Simulation summary

According to HSE06 hybrid DFT, Cr on Zr's site in monoclinic ZrO2 [P21/c] (net spin 2 μB at charge 0 and 3 μB at charge -1) has a mass-weighted displacement ΔQ between the charge states (0/-1) of 2.17 amu^½ Å and a largest displacement of an atom between the charge states (0/-1) of 0.16 Å.
At the r2SCAN meta-GGA level, Si at the Σ9 (221)[1-10] symmetric tilt grain boundary in fcc Ir (substituting on the most open Ir site, one solute atom per 0.89 nm²) (remark: this method missed its lab check) shows a segregation energy from a substitutional site in bulk Ir (negative if bound) of -0.54 eV.
At the LC-ωPBE-D3(BJ)/SMD//B3LYP-D4 level, the aqueous reaction H2O2 + Zr(OH)3(OZr(OH)3) → Zr(OH)3(OOH) + Zr(OH)4 (undissociated molecules at 1 mol/L in pure water, no explicit solvent) (remark: checked against only a few measurements) shows a Gibbs energy of reaction at 25 °C of 5.1 kJ/mol.
According to r²SCAN-D4//ωB97X-D3(BJ), the gas-phase formation of Al(NH2NH)(CH3)2 and CH4 from Al(CH3)3 and N2H4 by protonolysis (remark: the same calculation in ωB97M-V missed its lab check on activation energies) has an activation enthalpy at 298 K (from separated reactants, singlet path) of -5.8 kJ/mol.
According to DFT (PBEsol), a perfect crystal of fcc Cu (pulled normal to (210) at 0 K with the lateral lattice held and no shear, in its smallest cell, which allows no slip, tension positive) has a normal stress (at 18% strain) of 21.2 GPa, a normal stress (at 21% strain) of 22.2 GPa, a normal stress (at 24% strain) of 22.9 GPa, a normal stress (at 27% strain) of 23.3 GPa, a normal stress (at 30% strain) of 23.5 GPa and a normal stress (at 33% strain) of 23.6 GPa.
At the r²SCAN+rVV10//rev-vdW-DF2 level, AlH2Cl adsorbed on the Ru (0001) facet (remark: the same calculation in rev-vdW-DF2 missed its lab check) shows an adsorption energy (negative if bound) of -4.09 eV and a formation energy (against Al(s), HCl(g) and H2(g)) of -4.19 eV.
At the DFT-LDA level, Pbca-Hf0.5Zr0.5O2 (antipolar orthorhombic polymorph) (epitaxially strained to the (111) plane of the polar phase at 0% biaxial strain, in its own lowest-energy orientation, single Hf16Zr16O64 SQS) (remark: not checked against measurements) shows a shortest edge of the pseudocubic cell of 4.979 Å, a middle edge of the pseudocubic cell of 5.016 Å and a longest edge of the pseudocubic cell of 5.195 Å.
According to PBEsol + Landauer transport, the D022 Al3Nb(112) / 7.3 F atoms per nm² / D022 Al3Nb(112) junction (stacking from bottom to top, close-packed rows parallel, leads aligned) (remark: the same calculation in r2SCAN missed its lab check on sharp joins of pure metals; an idealized interface; sensitive to the cell, as the crystal has few channels; a lower structure may exist) has a specific resistance of 13.0 fΩ m², a mean electron reflection probability of 58.5 % and a Landauer conductance per area of 0.04489 ×10¹⁵ S/m².
At the r²SCAN-D4//ωB97X-D3(BJ) level, the gas-phase dissociative ionization e⁻ + EtC≡CEt → CH3CH2CCCH2 + CH3⁺ + 2 e⁻ (parent molecule: 3-hexyne) shows a thermochemical threshold energy at 0 K of 12.95 eV.
According to PW6B95-D3(BJ)//ωB97X-D3(BJ), the reactant complex of the gas-phase reaction CH3CH2SH + Si(OH)3(Si(OH)3) → SiH(OH)3 + Si(OH)3(SCH2CH3) (singlet; second reactant: a molecular model of an oxygen vacancy, which is an Si-Si bond; surface modeled: silica) (remark: not checked against measurements) has an enthalpy at 298 K relative to the separated reactants of -27.5 kJ/mol.
At the HSE06 hybrid DFT level, oxygen vacancy in amorphous In–Ga–Zn–O (In:Ga:Zn = 10:1:1) (averaged over sites, Fermi level at EC, chemical potential from ½O2) (remark: a learned potential made the glass; not checked against measurements; some of its traps are shallow in r2SCAN, and may ionise in a larger cell) shows a formation energy (charge 0) of 3.24 eV.
According to ωB97M(2)//PBE0-D3(BJ), the gas-phase reaction InMe2(SMe) → InMe2 + SMe (remark: not checked against measurements) has a bond dissociation enthalpy at 298 K of 308.0 kJ/mol.
At the r²SCAN with HSE06 band edges level, the point defect Co(i) in tetragonal perovskite lead(II) titanate (remark: a lower state may be missing; a further charge may be stable) shows a highest stable charge of 3 e and a lowest stable charge of 0.00 e.
At the r2SCAN meta-GGA level, a Ga atom (bonded to 3 O and 1 H; to 4 O without the defect; 1.73 Å from the defect) at an O vacancy holding one H (charge -1; as H on metal; the missing O was bonded to 1 In and 2 Ga; nearest metals Ga at 1.7 Å, Ga at 1.8 Å, In at 2.5 Å, Ga at 3.4 Å and Zn at 3.4 Å) in InGaZnO4 quenched into the amorphous state at 270 K ps⁻¹ (remark: not checked against measurements; a learned potential made the glass; metals trap two of the electrons, and in HSE06 such forms are almost never as stable as charge +1; includes a lasting rearrangement of the glass; without the cell's charged background, about 0.2 eV higher per unit of positive charge; with the core hole its sign may differ) shows an initial-state Ga 1s binding-energy shift (relative to its element's mean in the defect-free film) of 0.21 eV and an initial-state Ga 1s binding-energy shift (relative to the same atom without the defect) of -0.07 eV.
According to PBEsol + Boltzmann transport with a constant mean free path, Ir3 Y1 [R-3m] (at the r2SCAN equilibrium geometry) (remark: the same calculation in r2SCAN missed its lab check) has an ordinary weak-field Hall coefficient at 295 K (negative if electron-like) (field along a) of 0.614 ×10⁻¹⁰ m³/C, an ordinary weak-field Hall coefficient at 295 K (negative if electron-like) (field along c) of 1.31 ×10⁻¹⁰ m³/C and an ordinary weak-field Hall coefficient at 295 K (negative if electron-like) (averaged over directions) of 0.846 ×10⁻¹⁰ m³/C.
At the ωB97M-V/C-PCM//B3LYP-D4 level, the oxidation of the Ge–H bond in the SiGe cluster model GeH(SiH3)F–H by HO2⁻ in water (3 more waters included explicitly, 1 mol dm⁻³ etchant, oxidation proceeds stepwise) (remark: this method missed its lab check; no saddle was found, so a constrained structure stands in for it) shows a Gibbs energy of the first transition state relative to the separated reactants (Ge-O forms, 25 °C) of 22.6 kJ/mol.
According to harmonic transition-state theory on r²SCAN+rVV10//rev-vdW-DF2, the reaction Rh(acac)3* + H* → Rh(acac)2* + Hacac* on Rh(111) (Hacac: acetylacetone (enol), acac: acetylacetonate) (remark: the same calculation in rev-vdW-DF2 missed its lab check on barriers; the energy of spin polarization is rev-vdW-DF2's; only an estimate, as no saddle converged; the slab's lower magnetic state isn't used) has a log10 of the forward rate constant in s⁻¹ (200 °C, per site at unit coverages) of -2.2, a log10 of the forward rate constant in s⁻¹ (300 °C, per site at unit coverages) of 0.7, a log10 of the forward rate constant in s⁻¹ (400 °C, per site at unit coverages) of 2.7 and a log10 of the backward rate constant in s⁻¹ (300 °C, per site at unit coverages) of -9.7.
According to r²SCAN ΔSCF on r²SCAN+rVV10 geometries, a C atom (bonded to 3 H and C; one of 2 alike) of intact adsorbed iPrOH on bare (100)-oriented germanium surface with asymmetric dimers in a primitive (2×2) pattern (coverage 0.78 × 10¹⁴ cm⁻²) (remark: not checked against measurements) has a core-level C 1s binding-energy shift (relative to C bonded to 3 H and C in gaseous iPrOH) of -0.74 eV, an initial-state part of the C 1s shift (relative to C bonded to 3 H and C in gaseous iPrOH) of 1.04 eV and a final-state (screening) part of the C 1s shift (relative to C bonded to 3 H and C in gaseous iPrOH) of -1.78 eV.
According to ωB97X-D3(BJ), gaseous Mo(NtBu)2Cl⁻ (singlet, anion of: bis(tert-butylimido)chloromolybdenum) has a Mo-N distance (center to ligand) of 1.740 Å, a Mo-Cl distance of 2.373 Å, a Cl-Mo-N angle of 124 degrees and a N-Mo-N angle of 113 degrees.
According to r²SCAN-D4//ωB97X-D3(BJ), the separation of gas-phase Ag(PF3) into neutral Ag and PF3 fragments (remark: not checked against measurements) has a bond dissociation energy at 0 K of 0.25 eV.
At the LAK on r²SCAN geometries level, ZnO:Zr (P63mc, [Zr] = 1.2×10²¹ cm⁻³, 2.78% of Zn sites) (periodically repeated neutral dopants, lattice constants fixed at the undoped r2SCAN values, no SOC) (remark: not checked against measurements) shows a band velocity relative to the undoped band's (corrected for the array's band folding, at the Fermi surface) of 0.98, a spectral weight kept by the unfolded band (at the Fermi surface) of 96 %, a share of the band on Zr (at the Fermi surface) of 1.3 % and a share of the band on the replaced atom before doping (at the Fermi surface) of 1.2 %.
At the RPBE on rescaled r²SCAN geometries level, a free-standing 1.36 nm thick (110) film of MoSi2 [I4/mmm] (6 atomic layers) (remark: not checked against measurements) shows an excess energy over the bulk crystal (0 K) of 0.253 eV/atom and an excess energy per nominal surface area (0 K) of 2.02 J/m².
According to HSE06 hybrid DFT, the point defect Rh(C) in diamond (carbon) (most stable geometry for each charge state) (remark: the spin is unsure) has a transition level above the valence band top at a hydrostatic volume change of -1.5% (0/-1) of 4.245 eV, a transition level above the valence band top at a hydrostatic volume change of +1.5% (0/-1) of 4.187 eV, a transition level above the valence band top at -2% biaxial strain in the (001) plane in the most favourable orientation (0/-1) of 4.001 eV, a transition level above the valence band top at +2% biaxial strain in the (001) plane in the most favourable orientation (0/-1) of 3.700 eV, a transition level above the valence band top at -1% strain under uniaxial stress along [110] in the most favourable orientation (0/-1) of 4.123 eV and a transition level above the valence band top at +1% strain under uniaxial stress along [110] in the most favourable orientation (0/-1) of 3.974 eV.
At the DD-r²SCAN level, the point defect F(As) in gallium monoarsenide (most stable geometry for each charge state) shows a lowest principal value of the elastic dipole (positive if it expands the crystal) (charge +2, Fermi level at the valence band top) of -1.4 eV, a middle principal value of the elastic dipole (positive if it expands the crystal) (charge +2, Fermi level at the valence band top) of 6.4 eV and a highest principal value of the elastic dipole (positive if it expands the crystal) (charge +2, Fermi level at the valence band top) of 7.0 eV.
According to LAK + Landauer transport, the bcc W(110) / 3.5 B atoms per nm² / bcc W(110) junction (listed from the bottom up, close-packed rows parallel) (remark: the same calculation in r2SCAN missed its lab check on sharp joins of pure metals; an idealized interface) has a specific resistance of 0.548 fΩ m², a mean electron reflection probability of 27.7 % and a Landauer conductance per area of 0.5057 ×10¹⁵ S/m².
According to r²SCAN+rVV10, a free-standing (010) film of 6 cation layers cut from monoclinic (P21/c) HfO2 (at +3% biaxial strain, bare) (remark: not checked against measurements) has a polar displacement of the cations relative to the anions in the film's middle (in-plane magnitude) of 0.104 Å and a polar displacement of the cations relative to the anions in the film's middle (out-of-plane magnitude) of 0.000 Å.
According to rev-vdW-DF2, the reaction HCl* → Cl* + H* on Si-terminated CoSi2(111) precovered with 8.1 Cl per nm² (1.12 nm² cell) (remark: not checked against measurements; the surface itself rearranges) has a reaction energy (each species adsorbed separately) of 0.49 eV.
According to r²SCAN + a Boltzmann size-effect model, B2 IrAl ((111)-oriented single crystal, current direction [10-1], completely diffuse boundary scattering at the surfaces) (remark: not checked against measurements; its bulk resistivity comes from a calculation that missed its lab check) has a square-wire resistivity at 295 K (5 nm wide) of 59.0 μΩ cm, a square-wire resistivity at 295 K (10 nm wide) of 33.1 μΩ cm and a square-wire resistivity at 295 K (20 nm wide) of 19.3 μΩ cm.
At the PBEsol on HSE06 geometries level, the model's 23 Hf atoms bonded to seven O in the amorphous HfO2 in a stack of amorphous HfO2 on amorphous InGaZnO4 (remark: atoms' shifts narrowly missed their lab check; one small model of the interface; the frozen core made Hf's shifts 21% too large in test molecules) shows a mean initial-state Hf 4f binding-energy shift (relative to the mean line inside the amorphous HfO2) of 0.03 eV, a lowest initial-state Hf 4f binding-energy shift (relative to the mean line inside the amorphous HfO2) of -0.28 eV and a highest initial-state Hf 4f binding-energy shift (relative to the mean line inside the amorphous HfO2) of 0.35 eV.
At the rev-vdW-DF2 level, CHCHCHCHCHO adsorbed on the Co (0001) facet (remark: this method missed its lab check) shows a formation energy (against CH4(g), H2O(g) and H2(g)) of 4.81 eV.
According to PBE0-D3(BJ), gaseous TeCl(NHtBu) has a dipole moment of 2.93 D, a HOMO energy of -6.19 eV, a theoretical HOMO-LUMO gap of 4.36 eV, a zero-point energy of 365.9 kJ/mol, a standard entropy at 298 K of 418 J/(mol K) and a harmonic wavenumber of the strongest infrared band of 527 cm-1.
According to LC-ωPBE-D3(BJ)/SMD//B3LYP-D4, the aqueous cleavage of the Zn-O bond of Zn(OH)(H2O)2-OZn(OH)(H2O)2 (a cluster model of an oxide of In, Ga, Zn or Sn, such as IGZO or ITO) by NH2OH (by its O) (1 M etchant, 3 more waters treated explicitly, bond from the metal to the incoming group forms first) (remark: this method missed its lab check; the metal has fewer neighbors than in many solids, so may react far more easily than its film; the metal may hold too few waters; ωB97M-V's barriers on metals are below measured ones; forms with a further bridge, which can be much lower, were left out) has a Gibbs energy barrier at 25 °C (largest rise from the reactants or any minimum reached first, even off the path) of 47.9 kJ/mol and a log10 of the Eyring rate per bond in s⁻¹ (25 °C, 1 mol/L of etchant) of 4.4.